Compound	Space group	Case	Theory	Remark	Result
amorphous In-Ga-Zn oxide (In:Ga:Zn = 1:1:2)	-	O atom (bonded to 1 In, 1 Ga and 2 Zn; 4.00 Å from the defect) at an O vacancy (charge +2; the missing O was bonded to 2 In and 2 Zn; nearest metals Zn at 2.1 Å, In at 2.1 Å, In at 2.5 Å, Zn at 2.7 Å and Zn at 3.3 Å)	LAK on r2SCAN geometries	such values missed their lab check; a learned potential made the glass	nuclear quadrupole coupling constant C_Q of ¹⁷O 3.06 MHz
a free-standing (100) film of 6 cation layers cut from antipolar orthorhombic (Pbca) ZrO2	-	indexed on a 10.1 × 5.3 × 5.1 Å cell, bare	r2SCAN+rVV10	not checked against measurements	ECoN in cation layer 1 from the surface (mean of both sides) 5.4; ECoN in cation layer 2 from the surface (mean of both sides) 6.8; ECoN in cation layer 3 from the surface (mean of both sides) 6.9
H-adsorbed Ge(100) (θ = 12.5 H/nm², clean starting surface: p(2×2), buckled dimers)	-	removal of one surface atom as GeH3(g), 1.28 nm² surface cell	HSE06//r2SCAN+rVV10	not checked against measurements; a rebuilt layer, which a real surface needn't reach; an upper bound	removal energy at the easiest site found, with any ligands taken from the surface 2.57 eV
a-InGaZnO4	-	O atom (bonded to 1 In, 1 Ga and 2 Zn; 3.05 Å from the defect) at interstitial H (charge -1; as H on metal; nearest metals Zn at 1.6 Å, Zn at 1.8 Å, Ga at 2.6 Å, Zn at 2.7 Å and In at 3.2 Å)	LAK on r2SCAN geometries	such values missed their lab check; a learned potential made the glass; usually not the lowest form at this charge	nuclear quadrupole coupling constant C_Q of ¹⁷O 2.55 MHz
O vacancy in amorphous In–Ga–Zn–O with a cation ratio In:Ga:Zn of 1:3:2	-	average over sites	DD-PBE0	a learned potential made the glass; not checked against measurements	lowest single-hop migration barrier of the vacancy in charge state +2 0.67 eV
β-Si3N4(0001) with 6.0 NH2 and 6.0 NH per nm², after adsorbing 1.3 HF per nm²	-	1.50 nm² surface cell	r2SCAN+rVV10	-	back bonds broken per computational cell 0.0
Si(001)-2×1 surface without adsorbates	-	band of the wag of SiH2 bonded to C and Ge (mixed with the rock of CH3 bonded to Si; one mode per cell) at the reacting site after the step SiH3CH3(g) → SiH2CH3* + H* (at the two atoms of one dimer (bare Si and bare Ge)), cell area 2.4 nm²	PBEsol	the product may have lower forms	ν̃_harm 636 cm-1
the aqueous cleavage of the Si-O bond of Si(OPO(OH)2)(OSiH3)2-OSiH3 (a cluster model of SiO2) by water (helped by H3PO4)	-	3 further explicit waters, etchant at 1 mol/L, associative path	r2SCAN-D4/SMD//B3LYP-D4	this method missed its lab check	Gibbs free energy of the reactant complex relative to the separated reactants at 25 °C -16.9 kJ mol⁻¹; G(TS1) − G(separated reactants) for Si–O formation at 25 °C 32.6 kJ mol⁻¹; ΔG for forming the first intermediate, an adduct, from the separate reactants at 25 °C 30.8 kJ mol⁻¹; free energy of the second transition state (2 hydrogen transfers) with respect to the isolated reactants at 25 °C 25.1 kJ mol⁻¹; relative Gibbs energy of the adduct INT2 (25 °C, separated reactants as zero) 21.7 kJ mol⁻¹; free energy of adduct intermediate IM3 with respect to the isolated reactants at 25 °C 31.4 kJ mol⁻¹
(CH3)2NNH2(ads) on Ni(111)	-	-	optB88-vdW//rev-vdW-DF2	the same calculation in rev-vdW-DF2 missed its lab check on binding energies	harmonic free energy of adsorption at 10 Pa and 200 °C -0.10 eV; harmonic free energy of adsorption at 10 Pa and 300 °C 0.18 eV; harmonic free energy of adsorption at 10 Pa and 400 °C 0.44 eV
half-slipped configuration for 1/6[11-2] slip on (111) in a random fcc Au0.917Pt0.083 alloy	-	without solute segregation	r2SCAN	not checked against measurements	γ-surface energy 92.1 mJ/m²
appearance of Cl⁺ from gaseous TaClBr4 under electron impact (co-products: TaBr4 + 2 e⁻)	-	-	PBE0-D3(BJ)//ωB97X-D3(BJ)	not checked against measurements	thermochemical threshold at 0 K 16.52 eV
wurtzite AlN with Hf on 6.25% of the cation sites and compensating vacancies on 2.08% of the cation sites	-	(0001) film at -1% biaxial strain, one quasi-random Al44Hf3N48 cell	HSE06 on r2SCAN+rVV10 geometries	this method missed its lab check	calculated band-gap energy (counting any defect levels) 3.96 eV
the gas-phase dissociative electron attachment e⁻ + SiH2(NiPr2) → SiH(NiPr2)⁻ + H	-	-	B2GP-PLYP-D3(BJ)//ωB97X-D3(BJ)	not checked against measurements	thermochemical threshold at 0 K 2.10 eV
Au2Y	I4/mmm	-	PBEsol	not checked against measurements	(ρ₀λ)_a, constant mean free path 16.3 ×10⁻¹⁶ Ω m²; ρ₀λ product along c (constant mean free path approximation) 14.1 ×10⁻¹⁶ Ω m²; (ρ₀λ)_avg, average over transport directions, constant mean free path 15.5 ×10⁻¹⁶ Ω m²
gas-phase reaction CH3CH2I → C2H5 + I	-	-	rev-vdW-DF2//PBE0-D3(BJ)	-	ΔH_rxn at 298 K 233.1 kJ mol⁻¹
H2O2 + Si(OH)3(SiH3) → Si(OH)3(OOH) + SiH4 (in water)	-	purely implicit solvation in pure water, undissociated molecules at 1 M	ωB97M-V/SMD//B3LYP-D4	checked against only a few measurements	ΔG_rxn at 25 °C -105.8 kJ mol⁻¹; ΔE_rxn (electronic) -100.7 kJ mol⁻¹
Al7BN8	Cm	point defect In(Al), atomically ordered alloy, substitution at the 4b Wyckoff site, 4 neighbouring N atoms, average site–N distance 1.90 Å	r2SCAN with HSE06 band edges	a charge may not be stable; the carriers may be the host's own; a further charge may be stable	lowest charge state that is stable -2 e
antipolar orthorhombic (Pbca) ZrO2 with Gd on 12.5% of the cation sites and Nb on 12.5% of the cation sites	-	stress-free, one quasi-random Zr24Gd4Nb4O64 cell	HSE06 on r2SCAN+rVV10 geometries	not checked against measurements; 4f levels left out	HOMO energy relative to the polar Pca2_1 phase, anion-aligned -0.03 eV; conduction band minimum relative to that of the polar Pca21 phase (aligned at the anions) -0.20 eV
initially bare Si0.5Ge0.5(100), with buckled dimers (p(2×2)), after adsorbing 9.8 F per nm²	-	1.23 nm² surface cell	r2SCAN+rVV10	a rebuilt layer, which a real surface needn't reach; one random arrangement of the alloy	q_F from Bader charge analysis, averaged over added F with 1 Si in the first coordination shell -0.87 e; mean F-Si bond length for added F bonded to 1 Si 1.587 Å
gas-phase reaction TiEtCl3 → TiHCl3 + C2H4	-	-	transition-state theory on CCSD(T)//PBE0-D3(BJ)	not checked against measurements; the saddle lies below the separated products	log10 of the high-pressure-limit unimolecular rate constant k∞ in s⁻¹ at 200 °C -2.8; log10 of the high-pressure-limit unimolecular rate constant k∞ in s⁻¹ at 300 °C 0.0; log10 of the high-pressure-limit unimolecular rate constant k∞ in s⁻¹ at 400 °C 1.9
an isolated pair of neutral S and Au atoms	-	lowest electronic state found, spin-unrestricted	scalar-relativistic r2SCAN	-	S² expectation value at an internuclear distance of 0.3 Å 0.76; S² expectation value at an internuclear distance of 0.35 Å 0.75; S² expectation value at an internuclear distance of 0.4 Å 0.75; S² expectation value at an internuclear distance of 0.45 Å 0.75; S² expectation value at an internuclear distance of 0.5 Å 0.75; S² expectation value at an internuclear distance of 0.6 Å 0.75
Pca2₁ ZrO2 with 12.5% La on cation sites, compensated by vacancies on 3.12% of O sites	-	zero external stress, one Zr28La4O62 SQS supercell, one domain, index 1 for the long axis and 3 for the polar axis, pointing along P relative to fluorite	HSE06	not checked against measurements; the polar phase is strongly distorted	elastic stiffness constant C11 271 GPa; elastic stiffness constant C22 374 GPa; elastic stiffness constant C33 360 GPa; elastic stiffness constant C23 127 GPa; elastic stiffness constant C13 81 GPa; elastic stiffness constant C12 106 GPa
interstitially segregated B at the Σ3 (111)[1-10] STGB in bcc Mo	-	coverage of 1 B per 0.17 nm² of grain boundary, strained in tension perpendicular to the boundary at 0 K without Poisson contraction, 30-site bicrystal supercell with a smallest lateral dimension of 4.5 Å and boundaries separated by 14 Å	r2SCAN	-	mean lateral stress (at the highest normal stress, tension positive) 23.8 GPa; shear stress on the boundary plane (at the highest normal stress) 0.0 GPa
Al3Ni2	P-3m1	randomly placed Al vacancies, c = 6.0/100 per lattice site, or 10% relative to Al sites only, static ions, directional average	r2SCAN + Kubo-Greenwood on PBEsol geometries	not checked against measurements	residual resistivity ρ0 56.4 μΩ cm; ratio of residual resistivity ρ0 to defect content 9.4 μΩ cm per % of sites
cubic InP	F-43m	H(i)-H(i) associate, ground-state structure at each charge state q	r2SCAN	-	Ω_rel at q = 0 5.8 Å^3; lowest (most negative or least positive) strain derivative of the formation energy among defect orientations, (001) biaxial tension, q = 0 -34 meV/%; biaxial strain coefficient of the defect formation energy ((001) plane, tensile positive), highest value over all orientations, charge state 0 -17 meV/%; strain derivative of the defect formation energy for uniaxial stress along [110] (tensile strain positive), charge state 0, minimum over defect orientations -17 meV/%; highest slope of formation energy vs. tensile strain among defect orientations, uniaxial stress along [110], charge 0 -8 meV/%
heterostructure of SiO2 on 4H-SiC with (1-100) substrate orientation	-	C atom (bonded to 4 Si at 1.88 to 1.89 Å; 0.3 Å into the 4H-SiC from the interface) in a stack	PBEsol ΔSCF on HSE06 geometries	atoms' shifts narrowly missed their lab check; one small model of the interface	C 1s core-electron binding energy shift (ΔCEBE), with the 4H-SiC interior average set to zero 0.25 eV; C 1s binding energy shift due to initial-state effects, relative to the average inside the 4H-SiC 0.00 eV; core-hole screening contribution to the C 1s shift with respect to the average line in the interior of the 4H-SiC 0.25 eV
AlRu	Pm-3m	(210) surface, Al atom 1.96 Å below the topmost atom on the Ru-terminated face of a relaxed 16.0 Å thick (1×1) slab, opposite face Al-terminated, cleaved between planes 0.67 Å apart	r2SCAN	r2SCAN probably overstates the clean faces' magnetism	atomic displacement along the outward surface normal from the bulk-truncated position -0.13 Å; magnitude of the lateral shift from the unrelaxed bulk position 0.05 Å; Bader effective charge Q 2.07 e; minimum Al-Ru distance 2.516 Å; magnetic moment on the atom 0.02 μB
zinc-blende GaAs	F-43m	interstitial F, in the lowest form on its migration path	HSE06	the same calculation in r2SCAN missed its lab check	defect relaxation volume in charge state -1 at EF = E_VBM 5.3 Å^3; defect relaxation volume in charge state -1 at EF = E_CBM -13.6 Å^3
ionizing electron–C2F5I collision in the gas phase that yields the CF2I cation, a neutral CF3 fragment and 2 free electrons	-	parent molecule: pentafluoroiodoethane	r2SCAN-D4//ωB97X-D3(BJ)	-	thermochemical threshold at 0 K 11.67 eV
gaseous SbMe2(tBu)	-	-	PBE0-D3(BJ)	-	smallest Sb-C interatomic distance, central atom to ligand 2.157 Å; longest Sb–C distance from central atom to ligand 2.203 Å; IAO partial charge of the central Sb atom 0.69 e; q_Bader(Sb), central atom 1.04 e
the aqueous equilibrium [VOCl(H2O)4]⁺ ⇌ [VOCl(OH)(H2O)2] + H2O + H⁺	-	-	PBE0-D3(BJ)/SMD//B3LYP-D4 with 12 explicit outer waters	the same calculation in ωB97M-V/SMD missed its lab check; the method's mean absolute error on like measurements is 2.2 log units	−log₁₀ Ka (T = 25 °C) -0.4
clean Si(001)-2×1, strained by +1.5% in its plane	-	reaction P (second layer) + Si (top layer) → P (top layer) + Si (second layer) (direct exchange between the top two layers; the two bonded atoms swap places directly, with no adatom or vacancy to help), 2.44 nm² cell	r2SCAN+rVV10	not checked against measurements; a bare dimer is flat rather than buckled in some state; on this stretched face a flat dimer may be lower	ΔE_rxn -0.75 eV